Within r2SCAN meta-GGA, KYbBr₃ (potassium ytterbium bromide) in Pm3̄m (+1.5% biaxial strain in the (111) plane) is found to have a cell volume per atom of 35.5 Å³ per atom.
MgVF₆ (magnesium vanadium fluoride) in Cm was studied in r2SCAN meta-GGA, where its largest atomic spin magnetic moment equals 0.858 μB and its E_rel (reference: C2/m ordering, 100% unlike pairs) equals 78.82 meV atom⁻¹.